Relaxed structures from a DFT study of Al on Ga's site near the interface of pseudomorphic Al0.25Ga0.75N on GaN(0001)

They can include metastable forms and reference structures, such as a clean host or a free molecule. Learned potentials proposed many of the starting structures, and made any amorphous part.

A periodic cell (Al21Ga139N160, charge +2), relaxed in r2SCAN:
320
Lattice="12.7344 0 0 0 11.0283 0 0 0 25.7721" pbc="T T T"
N 0 1.839 0.71
N 3.181 1.836 0.672
N 6.367 1.839 0.714
N 9.554 1.836 0.672
N 1.587 4.591 0.717
N 4.777 4.594 0.712
N 7.958 4.594 0.713
N 11.147 4.592 0.716
N 0.001 7.352 0.669
N 3.183 7.354 0.714
N 6.368 7.352 0.668
N 9.552 7.354 0.714
N 1.593 10.111 0.717
N 4.774 10.107 0.713
N 7.961 10.108 0.713
N 11.142 10.111 0.717
Ga 1.595 0.923 1.345
Ga 4.771 0.921 1.336
Ga 7.967 0.921 1.335
Ga 11.144 0.924 1.345
Ga 3.185 3.669 1.335
Ga 6.369 3.676 1.346
Ga 9.553 3.67 1.335
Ga 1.588 6.434 1.336
Ga 4.782 6.436 1.335
Ga 7.957 6.436 1.335
Ga 11.15 6.434 1.335
Ga 0.002 9.183 1.336
Ga 3.185 9.19 1.347
Ga 6.369 9.184 1.335
Ga 9.554 9.19 1.347
Ga 0.002 3.67 1.356
N 1.553 0.942 3.309
N 4.767 0.921 3.293
N 7.964 0.921 3.293
N 11.178 0.943 3.309
N 12.732 3.631 3.316
N 3.182 3.674 3.292
N 6.365 3.677 3.299
N 9.549 3.674 3.292
N 1.585 6.428 3.293
N 4.774 6.436 3.292
N 7.957 6.436 3.293
N 11.145 6.429 3.293
N 3.177 9.193 3.3
N 6.366 9.19 3.292
N 9.554 9.195 3.3
N 12.733 9.187 3.292
Ga 3.17 1.836 3.931
Ga 6.364 1.837 3.929
Ga 9.557 1.837 3.931
Al 12.731 1.837 3.925
Ga 1.583 4.586 3.928
Ga 4.769 4.596 3.929
Ga 7.957 4.596 3.929
Ga 11.144 4.587 3.928
Ga 3.176 7.351 3.929
Ga 6.364 7.353 3.933
Ga 9.551 7.352 3.929
Ga 12.731 7.352 3.933
Ga 1.583 10.119 3.928
Ga 4.771 10.11 3.93
Ga 7.956 10.11 3.93
Ga 11.145 10.12 3.928
N 0 1.838 5.832
N 3.183 1.838 5.885
N 6.367 1.838 5.884
N 9.551 1.838 5.885
N 1.591 4.594 5.883
N 4.774 4.596 5.884
N 7.958 4.596 5.884
N 11.142 4.595 5.883
N 0 7.352 5.886
N 3.182 7.352 5.884
N 6.367 7.353 5.886
N 9.551 7.353 5.884
N 1.591 10.11 5.883
N 4.775 10.109 5.884
N 7.959 10.11 5.884
N 11.143 10.11 5.883
Ga 1.585 0.923 6.514
Ga 4.776 0.919 6.523
Ga 7.961 0.919 6.523
Ga 11.152 0.923 6.514
Ga 0.001 3.667 6.514
Ga 3.185 3.676 6.523
Ga 6.369 3.676 6.524
Ga 9.552 3.677 6.523
Ga 1.593 6.431 6.524
Ga 4.776 6.433 6.524
Ga 7.961 6.434 6.524
Ga 11.144 6.431 6.524
Ga 0.002 9.19 6.523
Ga 3.184 9.191 6.524
Ga 6.369 9.191 6.525
Ga 9.554 9.191 6.523
N 1.586 0.921 8.468
N 4.773 0.92 8.475
N 7.957 0.92 8.475
N 11.143 0.922 8.467
N 3.181 3.677 8.474
N 6.365 3.677 8.477
N 9.548 3.677 8.474
N 12.732 3.674 8.47
N 1.589 6.433 8.475
N 4.772 6.434 8.475
N 7.957 6.434 8.475
N 11.14 6.434 8.475
N 3.181 9.191 8.477
N 6.365 9.191 8.476
N 9.549 9.191 8.477
N 12.732 9.191 8.474
Ga 3.178 1.838 9.114
Ga 6.363 1.837 9.119
Ga 9.548 1.838 9.113
Ga 12.73 1.837 9.118
Ga 1.587 4.595 9.116
Ga 4.77 4.596 9.119
Ga 7.956 4.596 9.119
Ga 11.139 4.595 9.116
Ga 3.179 7.352 9.119
Ga 6.363 7.353 9.117
Ga 9.547 7.352 9.119
Ga 12.73 7.353 9.116
Ga 1.586 10.112 9.116
Ga 4.772 10.111 9.119
Ga 7.954 10.111 9.119
Ga 11.14 10.113 9.116
N 3.182 1.839 11.062
N 6.366 1.836 11.069
N 9.55 1.839 11.062
N 12.733 1.836 11.068
N 1.592 4.597 11.067
N 4.771 4.597 11.069
N 7.96 4.597 11.069
N 11.139 4.597 11.067
N 3.182 7.35 11.069
N 6.366 7.353 11.065
N 9.549 7.351 11.069
N 12.733 7.353 11.064
N 1.588 10.112 11.068
N 4.776 10.111 11.069
N 7.955 10.112 11.069
N 11.143 10.112 11.067
Ga 1.593 0.921 11.715
Ga 4.774 0.921 11.715
Ga 7.961 0.921 11.715
Ga 11.141 0.92 11.715
Ga 0 3.676 11.704
Ga 3.183 3.675 11.714
Ga 6.367 3.677 11.704
Ga 9.551 3.675 11.714
Ga 1.59 6.434 11.715
Ga 4.777 6.435 11.716
Ga 7.958 6.435 11.716
Ga 11.145 6.434 11.715
Ga 0 9.19 11.714
Ga 3.183 9.191 11.704
Ga 6.367 9.189 11.716
Ga 9.552 9.191 11.704
N 6.365 3.677 13.646
N 12.732 3.677 13.646
N 3.181 9.191 13.646
N 9.549 9.191 13.646
N 1.62 0.938 13.669
N 4.742 0.938 13.669
N 7.988 0.938 13.669
N 11.11 0.938 13.669
N 3.181 3.641 13.669
N 9.549 3.641 13.669
N 1.559 6.451 13.669
N 4.804 6.452 13.67
N 7.926 6.452 13.67
N 11.171 6.452 13.669
N 6.365 9.156 13.67
N 12.732 9.156 13.669
Al 3.181 1.839 14.278
Ga 6.364 1.839 14.291
Al 9.549 1.839 14.278
Ga 12.732 1.839 14.292
Ga 1.589 4.596 14.292
Ga 4.772 4.596 14.291
Ga 7.956 4.596 14.292
Ga 11.14 4.596 14.291
Ga 3.181 7.353 14.292
Al 6.365 7.353 14.279
Ga 9.548 7.353 14.292
Al 12.732 7.353 14.278
Ga 1.589 10.11 14.291
Ga 4.772 10.11 14.292
Ga 7.957 10.11 14.291
Ga 11.14 10.11 14.291
N 3.183 1.839 16.17
N 9.55 1.839 16.17
N -0.001 1.874 16.244
N 6.366 1.874 16.244
N 1.56 4.578 16.244
N 4.805 4.578 16.244
N 7.927 4.578 16.244
N 11.172 4.578 16.244
N -0.001 7.353 16.17
N 3.182 7.388 16.244
N 6.366 7.353 16.17
N 9.55 7.388 16.244
N 1.621 10.092 16.244
N 4.743 10.092 16.244
N 7.989 10.092 16.244
N 11.111 10.092 16.244
Al -0.001 3.676 16.847
Al 6.366 3.676 16.847
Al 3.183 9.191 16.847
Al 9.55 9.191 16.847
Ga 1.597 0.923 16.851
Ga 4.769 0.923 16.851
Ga 7.965 0.923 16.851
Ga 11.136 0.923 16.851
Ga 3.183 3.669 16.851
Ga 9.55 3.669 16.851
Ga 1.585 6.437 16.851
Ga 4.781 6.437 16.851
Ga 7.952 6.437 16.851
Ga 11.148 6.437 16.851
Ga -0.001 9.183 16.851
Ga 6.366 9.184 16.851
N 6.365 3.676 18.738
N 12.733 3.676 18.738
N 3.182 9.19 18.738
N 9.549 9.19 18.738
N 1.623 0.938 18.807
N 4.741 0.938 18.807
N 7.99 0.938 18.807
N 11.108 0.938 18.807
N 3.182 3.638 18.807
N 9.549 3.638 18.807
N 1.557 6.452 18.808
N 4.806 6.452 18.807
N 7.925 6.452 18.808
N 11.174 6.452 18.807
N 6.365 9.152 18.807
N 12.733 9.152 18.807
Al 3.182 1.838 19.41
Ga 6.365 1.844 19.411
Al 9.549 1.838 19.41
Ga 12.733 1.844 19.411
Ga 1.584 4.592 19.411
Ga 4.779 4.592 19.411
Ga 7.952 4.592 19.411
Ga 11.146 4.592 19.411
Ga 3.182 7.359 19.411
Al 6.366 7.352 19.41
Ga 9.549 7.359 19.411
Al 12.733 7.352 19.41
Ga 1.595 10.106 19.411
Ga 4.768 10.106 19.411
Ga 7.963 10.106 19.411
Ga 11.135 10.106 19.411
N 3.183 1.838 21.301
N 9.55 1.838 21.301
N 0 7.352 21.302
N 6.367 7.352 21.301
N 0 1.875 21.37
N 6.367 1.875 21.371
N 1.559 4.576 21.37
N 4.807 4.576 21.371
N 7.926 4.576 21.371
N 11.175 4.576 21.371
N 3.183 7.389 21.371
N 9.551 7.39 21.371
N 1.624 10.09 21.371
N 4.742 10.09 21.371
N 7.991 10.09 21.371
N 11.11 10.09 21.37
Ga 1.598 0.922 21.97
Ga 4.769 0.922 21.971
Ga 7.966 0.922 21.971
Ga 11.136 0.922 21.971
Al 0 3.675 21.971
Ga 3.183 3.668 21.971
Al 6.367 3.675 21.972
Ga 9.551 3.668 21.971
Ga 1.586 6.436 21.971
Ga 4.782 6.436 21.97
Ga 7.953 6.436 21.97
Ga 11.149 6.436 21.971
Ga 0 9.183 21.971
Al 3.183 9.19 21.972
Ga 6.367 9.183 21.97
Al 9.551 9.19 21.972
N 1.625 0.939 23.93
N 4.739 0.939 23.932
N 7.992 0.939 23.932
N 11.107 0.938 23.931
N 3.181 3.635 23.933
N 9.55 3.635 23.933
N 6.365 3.676 23.868
N 12.733 3.675 23.868
N 1.556 6.452 23.932
N 4.808 6.453 23.931
N 7.923 6.453 23.931
N 11.175 6.452 23.932
N 3.181 9.19 23.869
N 6.365 9.15 23.931
N 9.55 9.19 23.869
N 12.733 9.151 23.933
Al 3.18 1.837 24.54
Ga 6.365 1.841 24.528
Al 9.55 1.837 24.54
Ga 12.732 1.841 24.527
Ga 1.585 4.591 24.53
Ga 4.776 4.592 24.527
Ga 7.954 4.593 24.527
Ga 11.145 4.591 24.53
Ga 3.181 7.355 24.528
Al 6.365 7.352 24.537
Ga 9.549 7.356 24.528
Al 12.732 7.352 24.538
Ga 1.593 10.108 24.53
Ga 4.77 10.107 24.528
Ga 7.96 10.107 24.528
Ga 11.137 10.109 24.53

A periodic cell (Al21Ga139N160, charge -1, net moment 1 μB), relaxed in r2SCAN:
320
Lattice="12.7344 0 0 0 11.0283 0 0 0 25.7721" pbc="T T T"
N -0.001 1.841 0.708
N 3.179 1.837 0.67
N 6.366 1.84 0.712
N 9.553 1.837 0.669
N 1.586 4.593 0.715
N 4.776 4.595 0.711
N 7.957 4.595 0.711
N 11.146 4.593 0.715
N -0.001 7.353 0.666
N 3.181 7.355 0.712
N 6.366 7.353 0.665
N 9.551 7.355 0.712
N 1.592 10.112 0.715
N 4.772 10.109 0.712
N 7.96 10.109 0.712
N 11.14 10.112 0.715
Ga 1.591 0.925 1.348
Ga 4.768 0.922 1.339
Ga 7.964 0.922 1.339
Ga 11.14 0.925 1.348
Ga 3.182 3.671 1.339
Ga 9.549 3.671 1.339
Ga 1.584 6.436 1.339
Ga 4.779 6.437 1.339
Ga 7.953 6.437 1.339
Ga 11.147 6.436 1.339
Ga -0.001 9.185 1.339
Ga 6.366 9.185 1.338
Ga -0.001 3.672 1.36
Ga 6.366 3.677 1.351
Ga 3.182 9.191 1.351
Ga 9.55 9.191 1.351
N 1.552 0.944 3.309
N 4.767 0.921 3.293
N 7.965 0.921 3.293
N 11.179 0.944 3.309
N 12.733 3.63 3.316
N 3.182 3.674 3.292
N 6.366 3.677 3.3
N 9.549 3.675 3.292
N 1.586 6.428 3.293
N 4.774 6.437 3.292
N 7.957 6.437 3.292
N 11.146 6.428 3.293
N -0.001 9.188 3.292
N 3.177 9.195 3.301
N 6.366 9.19 3.292
N 9.555 9.195 3.301
Al -0.001 1.838 3.927
Ga 3.173 1.838 3.934
Ga 6.366 1.838 3.932
Ga 9.559 1.838 3.934
Ga 1.586 4.587 3.931
Ga 4.772 4.597 3.932
Ga 7.96 4.597 3.932
Ga 11.146 4.587 3.931
Ga -0.001 7.352 3.936
Ga 3.179 7.352 3.932
Ga 6.366 7.354 3.936
Ga 9.553 7.352 3.932
Ga 1.585 10.119 3.931
Ga 4.774 10.11 3.933
Ga 7.958 10.11 3.933
Ga 11.147 10.119 3.931
N -0.001 1.838 5.831
N 3.182 1.839 5.887
N 6.366 1.838 5.886
N 9.55 1.839 5.887
N 1.591 4.595 5.885
N 4.774 4.597 5.886
N 7.958 4.597 5.886
N 11.141 4.595 5.885
N -0.001 7.352 5.888
N 3.182 7.353 5.886
N 6.366 7.353 5.888
N 9.551 7.353 5.886
N 1.59 10.111 5.885
N 4.774 10.11 5.886
N 7.958 10.11 5.886
N 11.142 10.111 5.885
Ga 1.583 0.924 6.514
Ga 4.774 0.92 6.524
Ga 7.958 0.92 6.524
Ga 11.149 0.924 6.514
Ga -0.001 3.668 6.514
Ga 3.183 3.678 6.524
Ga 6.366 3.677 6.524
Ga 9.549 3.678 6.523
Ga 1.59 6.432 6.524
Ga 4.773 6.434 6.525
Ga 7.958 6.434 6.525
Ga 11.142 6.432 6.524
Ga -0.001 9.191 6.524
Ga 3.181 9.192 6.524
Ga 6.366 9.192 6.525
Ga 9.551 9.192 6.524
N 1.587 0.922 8.471
N 4.774 0.92 8.479
N 7.958 0.92 8.479
N 11.144 0.922 8.471
N 3.182 3.677 8.478
N 6.366 3.677 8.481
N 9.549 3.677 8.478
N 12.733 3.673 8.473
N 1.59 6.433 8.479
N 4.774 6.434 8.479
N 7.958 6.434 8.479
N 11.141 6.433 8.479
N 3.182 9.191 8.481
N 6.366 9.191 8.479
N 9.55 9.191 8.481
N 12.733 9.191 8.478
Ga 3.181 1.839 9.111
Ga 6.366 1.838 9.117
Ga 9.551 1.838 9.111
Ga 12.733 1.838 9.116
Ga 1.59 4.595 9.114
Ga 4.773 4.597 9.117
Ga 7.959 4.597 9.117
Ga 11.141 4.595 9.114
Ga -0.001 7.353 9.114
Ga 3.182 7.352 9.117
Ga 6.366 7.353 9.115
Ga 9.55 7.352 9.117
Ga 1.589 10.113 9.114
Ga 4.775 10.111 9.117
Ga 7.957 10.111 9.117
Ga 11.143 10.113 9.113
N -0.001 1.836 11.073
N 3.182 1.839 11.066
N 6.366 1.836 11.074
N 9.55 1.839 11.066
N 1.592 4.597 11.072
N 4.772 4.598 11.074
N 7.96 4.597 11.074
N 11.14 4.597 11.072
N -0.001 7.353 11.068
N 3.182 7.351 11.074
N 6.366 7.353 11.069
N 9.55 7.351 11.074
N 1.588 10.113 11.072
N 4.777 10.112 11.074
N 7.956 10.112 11.074
N 11.144 10.113 11.072
Ga 1.592 0.921 11.711
Ga 4.772 0.921 11.71
Ga 7.96 0.921 11.71
Ga 11.14 0.921 11.711
Ga 3.182 3.675 11.71
Ga 6.366 3.677 11.7
Ga 9.55 3.675 11.71
Ga 12.733 3.677 11.7
Ga 1.589 6.435 11.71
Ga 4.776 6.435 11.711
Ga 7.956 6.435 11.711
Ga 11.143 6.435 11.71
Ga -0.001 9.19 11.71
Ga 3.182 9.191 11.699
Ga 6.366 9.189 11.711
Ga 9.55 9.191 11.699
N 6.366 3.677 13.649
N 12.733 3.677 13.649
N 3.182 9.191 13.649
N 9.55 9.191 13.649
N 1.622 0.938 13.673
N 4.743 0.938 13.673
N 7.989 0.938 13.673
N 11.11 0.938 13.673
N 3.182 3.641 13.672
N 9.55 3.641 13.672
N 1.559 6.452 13.673
N 4.805 6.452 13.674
N 7.927 6.452 13.674
N 11.173 6.452 13.673
N 6.366 9.155 13.674
N 12.733 9.155 13.672
Ga -0.001 1.84 14.287
Al 3.182 1.839 14.275
Ga 6.366 1.839 14.287
Al 9.55 1.839 14.275
Ga 1.59 4.596 14.287
Ga 4.774 4.596 14.287
Ga 7.957 4.596 14.287
Ga 11.142 4.596 14.287
Al -0.001 7.353 14.274
Ga 3.182 7.354 14.287
Al 6.366 7.353 14.275
Ga 9.55 7.354 14.287
Ga 1.591 10.11 14.287
Ga 4.774 10.11 14.287
Ga 7.958 10.11 14.287
Ga 11.141 10.11 14.287
N 3.183 1.839 16.17
N 9.55 1.839 16.17
N -0.001 1.875 16.246
N 6.366 1.875 16.246
N 1.559 4.578 16.246
N 4.805 4.578 16.246
N 7.927 4.578 16.246
N 11.172 4.578 16.246
N -0.001 7.353 16.17
N 3.182 7.389 16.246
N 6.366 7.353 16.17
N 9.55 7.389 16.246
N 1.622 10.092 16.246
N 4.743 10.092 16.246
N 7.989 10.092 16.246
N 11.11 10.092 16.246
Ga 1.597 0.924 16.848
Ga 4.768 0.924 16.848
Ga 7.964 0.924 16.848
Ga 11.135 0.923 16.848
Ga 3.182 3.67 16.848
Al 6.366 3.677 16.844
Ga 9.55 3.67 16.848
Al 12.733 3.677 16.844
Ga 1.584 6.438 16.848
Ga 4.78 6.438 16.848
Ga 7.952 6.438 16.848
Ga 11.148 6.438 16.848
Ga -0.001 9.184 16.848
Al 3.182 9.191 16.844
Ga 6.366 9.184 16.848
Al 9.549 9.191 16.844
N 6.366 3.677 18.737
N 12.733 3.677 18.736
N 3.182 9.191 18.736
N 9.549 9.191 18.736
N 1.624 0.939 18.806
N 4.741 0.939 18.806
N 7.991 0.939 18.806
N 11.108 0.939 18.806
N 3.182 3.639 18.806
N 9.549 3.639 18.806
N 1.557 6.453 18.806
N 4.807 6.453 18.806
N 7.925 6.453 18.806
N 11.175 6.454 18.806
N 6.366 9.153 18.806
N 12.733 9.153 18.806
Ga -0.001 1.846 19.41
Al 3.183 1.839 19.409
Ga 6.366 1.846 19.41
Al 9.55 1.839 19.409
Ga 1.585 4.593 19.41
Ga 4.78 4.593 19.41
Ga 7.952 4.593 19.41
Ga 11.147 4.593 19.41
Al -0.001 7.353 19.41
Ga 3.182 7.36 19.41
Al 6.366 7.353 19.409
Ga 9.55 7.36 19.41
Ga 1.596 10.107 19.41
Ga 4.768 10.107 19.41
Ga 7.964 10.107 19.41
Ga 11.136 10.107 19.41
N 3.183 1.839 21.298
N 9.55 1.839 21.298
N -0.001 7.353 21.299
N 6.366 7.353 21.298
N -0.001 1.877 21.368
N 6.366 1.877 21.369
N 1.558 4.577 21.368
N 4.807 4.577 21.369
N 7.925 4.577 21.369
N 11.174 4.577 21.368
N 3.182 7.391 21.368
N 9.55 7.391 21.369
N 1.623 10.091 21.368
N 4.741 10.091 21.369
N 7.991 10.091 21.369
N 11.108 10.091 21.368
Ga 1.597 0.924 21.973
Ga 4.767 0.924 21.974
Ga 7.965 0.924 21.974
Ga 11.135 0.923 21.973
Ga 3.182 3.669 21.974
Al 6.366 3.677 21.974
Ga 9.55 3.669 21.974
Al 12.733 3.677 21.973
Ga 1.584 6.437 21.973
Ga 4.781 6.438 21.973
Ga 7.951 6.438 21.973
Ga 11.148 6.438 21.973
Al 3.182 9.191 21.974
Ga 6.366 9.184 21.973
Al 9.55 9.191 21.974
Ga 12.733 9.184 21.974
N 1.626 0.94 23.928
N 4.739 0.94 23.93
N 7.993 0.941 23.93
N 11.106 0.94 23.928
N 3.182 3.636 23.93
N 9.55 3.636 23.93
N 6.366 3.677 23.865
N 12.733 3.677 23.864
N 1.555 6.453 23.929
N 4.809 6.455 23.928
N 7.923 6.454 23.928
N 11.177 6.453 23.929
N 3.181 9.191 23.866
N 6.366 9.151 23.928
N 9.55 9.191 23.866
N 12.733 9.151 23.93
Ga -0.001 1.843 24.532
Al 3.181 1.838 24.544
Ga 6.366 1.843 24.533
Al 9.551 1.838 24.544
Ga 1.585 4.593 24.535
Ga 4.778 4.594 24.533
Ga 7.954 4.594 24.533
Ga 11.147 4.593 24.535
Al -0.001 7.353 24.541
Ga 3.182 7.357 24.533
Al 6.366 7.353 24.541
Ga 9.55 7.357 24.533
Ga 1.594 10.109 24.535
Ga 4.77 10.107 24.533
Ga 7.962 10.108 24.533
Ga 11.137 10.109 24.535

A periodic cell (Al21Ga139N160), relaxed in r2SCAN:
320
Lattice="12.7344 0 0 0 11.0283 0 0 0 25.7721" pbc="T T T"
N 3.179 1.837 0.672
N 6.366 1.84 0.714
N 9.552 1.837 0.672
N 12.733 1.84 0.71
N 1.586 4.592 0.718
N 4.776 4.594 0.713
N 7.957 4.594 0.713
N 11.146 4.592 0.717
N -0.001 7.352 0.668
N 3.181 7.354 0.714
N 6.366 7.352 0.668
N 9.551 7.354 0.714
N 1.592 10.112 0.718
N 4.772 10.108 0.714
N 7.96 10.108 0.714
N 11.14 10.112 0.718
Ga 1.591 0.925 1.348
Ga 4.768 0.922 1.339
Ga 7.964 0.922 1.339
Ga 11.14 0.924 1.348
Ga 3.182 3.67 1.339
Ga 9.55 3.67 1.339
Ga 1.585 6.435 1.34
Ga 4.779 6.437 1.339
Ga 7.953 6.437 1.339
Ga 11.147 6.435 1.339
Ga -0.001 9.184 1.339
Ga 6.366 9.184 1.338
Ga 6.366 3.676 1.35
Ga 12.732 3.671 1.36
Ga 3.181 9.191 1.351
Ga 9.55 9.191 1.351
N 1.553 0.944 3.311
N 4.767 0.921 3.295
N 7.965 0.921 3.295
N 11.179 0.943 3.31
N -0.001 3.63 3.318
N 3.182 3.674 3.294
N 6.366 3.677 3.301
N 9.55 3.674 3.294
N 1.586 6.428 3.295
N 4.774 6.436 3.294
N 7.957 6.436 3.294
N 11.146 6.428 3.295
N -0.001 9.187 3.294
N 3.177 9.194 3.302
N 6.366 9.189 3.294
N 9.555 9.194 3.302
Al -0.001 1.837 3.927
Ga 3.173 1.837 3.934
Ga 6.366 1.837 3.931
Ga 9.559 1.837 3.934
Ga 1.586 4.587 3.93
Ga 4.772 4.596 3.931
Ga 7.96 4.596 3.931
Ga 11.147 4.586 3.93
Ga -0.001 7.351 3.935
Ga 3.179 7.351 3.931
Ga 6.366 7.353 3.935
Ga 9.553 7.351 3.931
Ga 1.585 10.119 3.93
Ga 4.774 10.11 3.932
Ga 7.959 10.11 3.932
Ga 11.147 10.119 3.93
N -0.001 1.838 5.833
N 3.182 1.838 5.888
N 6.366 1.837 5.886
N 9.55 1.838 5.887
N 1.591 4.594 5.886
N 4.774 4.596 5.886
N 7.958 4.596 5.886
N 11.142 4.595 5.886
N -0.001 7.352 5.888
N 3.182 7.352 5.886
N 6.366 7.352 5.888
N 9.551 7.352 5.886
N 1.59 10.11 5.886
N 4.774 10.109 5.887
N 7.958 10.109 5.887
N 11.142 10.11 5.886
Ga 1.583 0.923 6.513
Ga 4.774 0.919 6.523
Ga 7.958 0.919 6.523
Ga 11.149 0.923 6.513
Ga 3.183 3.677 6.522
Ga 6.366 3.676 6.523
Ga 9.549 3.677 6.522
Ga 12.733 3.667 6.513
Ga 1.59 6.431 6.523
Ga 4.773 6.433 6.523
Ga 7.959 6.434 6.523
Ga 11.142 6.432 6.523
Ga -0.001 9.19 6.522
Ga 3.181 9.191 6.523
Ga 6.366 9.191 6.524
Ga 9.55 9.191 6.523
N 1.587 0.921 8.47
N 4.774 0.919 8.477
N 7.958 0.919 8.477
N 11.144 0.921 8.47
N 3.182 3.676 8.477
N 6.366 3.676 8.48
N 9.549 3.676 8.477
N 12.733 3.672 8.472
N 1.59 6.433 8.477
N 4.774 6.433 8.478
N 7.958 6.433 8.478
N 11.141 6.433 8.477
N 3.182 9.191 8.48
N 6.366 9.191 8.478
N 9.55 9.191 8.479
N 12.733 9.19 8.477
Ga -0.001 1.837 9.115
Ga 3.181 1.838 9.11
Ga 6.366 1.837 9.115
Ga 9.551 1.838 9.11
Ga 1.591 4.595 9.112
Ga 4.773 4.596 9.115
Ga 7.959 4.596 9.115
Ga 11.142 4.594 9.112
Ga -0.001 7.352 9.113
Ga 3.182 7.351 9.115
Ga 6.366 7.352 9.113
Ga 9.55 7.351 9.115
Ga 1.589 10.112 9.112
Ga 4.775 10.11 9.115
Ga 7.957 10.11 9.115
Ga 11.143 10.112 9.112
N -0.001 1.836 11.07
N 3.182 1.838 11.064
N 6.366 1.836 11.071
N 9.55 1.838 11.064
N 1.592 4.596 11.069
N 4.772 4.596 11.071
N 7.96 4.596 11.071
N 11.14 4.596 11.069
N 3.182 7.35 11.071
N 9.55 7.35 11.071
N -0.001 7.353 11.066
N 6.366 7.352 11.066
N 1.588 10.112 11.069
N 4.777 10.111 11.071
N 7.956 10.111 11.071
N 11.144 10.112 11.069
Ga 1.592 0.92 11.71
Ga 4.772 0.92 11.709
Ga 7.96 0.92 11.709
Ga 11.14 0.92 11.71
Ga -0.001 3.676 11.699
Ga 3.182 3.674 11.709
Ga 6.366 3.676 11.699
Ga 9.55 3.674 11.709
Ga 1.589 6.434 11.709
Ga 4.776 6.434 11.71
Ga 7.956 6.434 11.71
Ga 11.143 6.434 11.709
Ga -0.001 9.189 11.709
Ga 3.182 9.191 11.698
Ga 6.366 9.189 11.71
Ga 9.55 9.191 11.698
N 6.366 3.676 13.646
N 12.733 3.676 13.646
N 3.182 9.191 13.646
N 9.55 9.191 13.646
N 1.622 0.937 13.67
N 4.743 0.937 13.67
N 7.989 0.937 13.67
N 11.11 0.937 13.67
N 3.182 3.64 13.669
N 9.55 3.64 13.669
N 1.56 6.451 13.669
N 4.805 6.451 13.67
N 7.927 6.451 13.67
N 11.172 6.451 13.669
N 6.366 9.155 13.67
N 12.733 9.155 13.669
Ga -0.001 1.839 14.287
Al 3.182 1.838 14.274
Ga 6.366 1.839 14.287
Al 9.55 1.838 14.274
Ga 1.59 4.595 14.287
Ga 4.774 4.595 14.287
Ga 7.958 4.595 14.287
Ga 11.142 4.595 14.287
Al -0.001 7.352 14.274
Ga 3.182 7.353 14.287
Al 6.366 7.352 14.274
Ga 9.55 7.353 14.287
Ga 1.591 10.109 14.287
Ga 4.774 10.109 14.287
Ga 7.958 10.109 14.287
Ga 11.141 10.109 14.287
N 3.183 1.838 16.168
N 9.55 1.838 16.168
N -0.001 1.874 16.243
N 6.366 1.874 16.243
N 1.56 4.577 16.243
N 4.805 4.577 16.243
N 7.927 4.577 16.243
N 11.172 4.577 16.243
N -0.001 7.353 16.168
N 3.182 7.388 16.243
N 6.366 7.352 16.169
N 9.55 7.388 16.243
N 1.621 10.092 16.243
N 4.743 10.091 16.243
N 7.989 10.092 16.243
N 11.11 10.091 16.243
Ga 1.597 0.923 16.848
Ga 4.768 0.923 16.848
Ga 7.964 0.923 16.848
Ga 11.135 0.923 16.848
Ga 3.182 3.669 16.848
Al 6.366 3.676 16.844
Ga 9.549 3.669 16.848
Al 12.733 3.676 16.844
Ga 1.584 6.437 16.848
Ga 4.78 6.437 16.848
Ga 7.952 6.437 16.848
Ga 11.148 6.437 16.848
Al 3.182 9.19 16.844
Ga 6.366 9.184 16.848
Al 9.549 9.19 16.844
Ga 12.733 9.183 16.848
N 6.366 3.676 18.736
N 12.733 3.676 18.736
N 3.182 9.191 18.736
N 9.549 9.191 18.736
N 1.624 0.938 18.805
N 4.741 0.938 18.805
N 7.991 0.938 18.805
N 11.108 0.938 18.805
N 3.182 3.638 18.805
N 9.549 3.638 18.805
N 1.557 6.452 18.805
N 4.807 6.452 18.806
N 7.925 6.452 18.806
N 11.174 6.453 18.805
N 6.366 9.152 18.806
N 12.733 9.152 18.805
Ga -0.001 1.845 19.411
Al 3.182 1.838 19.41
Ga 6.366 1.845 19.411
Al 9.55 1.838 19.41
Ga 1.585 4.592 19.411
Ga 4.78 4.592 19.411
Ga 7.952 4.592 19.411
Ga 11.147 4.592 19.411
Al -0.001 7.352 19.41
Ga 3.182 7.359 19.411
Al 6.366 7.352 19.41
Ga 9.55 7.359 19.411
Ga 1.596 10.106 19.411
Ga 4.768 10.106 19.411
Ga 7.964 10.106 19.411
Ga 11.136 10.106 19.411
N 3.183 1.838 21.299
N 9.55 1.838 21.299
N -0.001 7.353 21.3
N 6.366 7.352 21.299
N -0.001 1.876 21.369
N 6.366 1.876 21.369
N 1.558 4.576 21.369
N 4.807 4.576 21.369
N 7.925 4.576 21.369
N 11.174 4.576 21.369
N 3.182 7.391 21.369
N 9.55 7.391 21.369
N 1.623 10.091 21.369
N 4.741 10.09 21.369
N 7.991 10.091 21.369
N 11.109 10.09 21.369
Ga 1.597 0.923 21.973
Ga 4.767 0.923 21.974
Ga 7.965 0.923 21.974
Ga 11.135 0.923 21.973
Ga 3.182 3.668 21.974
Al 6.366 3.676 21.974
Ga 9.55 3.669 21.974
Al 12.733 3.676 21.974
Ga 1.584 6.437 21.974
Ga 4.781 6.437 21.973
Ga 7.951 6.437 21.973
Ga 11.148 6.437 21.974
Ga -0.001 9.183 21.975
Al 3.182 9.191 21.975
Ga 6.366 9.183 21.973
Al 9.55 9.191 21.975
N 1.625 0.94 23.93
N 4.739 0.94 23.931
N 7.993 0.94 23.931
N 11.107 0.939 23.93
N 3.182 3.636 23.932
N 9.55 3.636 23.932
N 6.366 3.676 23.867
N 12.733 3.676 23.866
N 1.556 6.452 23.931
N 4.809 6.454 23.93
N 7.923 6.454 23.93
N 11.176 6.453 23.931
N 3.181 9.191 23.868
N 6.366 9.15 23.93
N 9.55 9.191 23.868
N 12.733 9.151 23.932
Ga -0.001 1.843 24.532
Al 3.181 1.838 24.544
Ga 6.366 1.843 24.534
Al 9.551 1.838 24.544
Ga 1.585 4.592 24.536
Ga 4.778 4.593 24.533
Ga 7.954 4.593 24.533
Ga 11.147 4.592 24.535
Al -0.001 7.352 24.542
Ga 3.182 7.357 24.534
Al 6.366 7.352 24.542
Ga 9.55 7.357 24.534
Ga 1.594 10.109 24.536
Ga 4.77 10.107 24.533
Ga 7.962 10.107 24.533
Ga 11.138 10.109 24.535
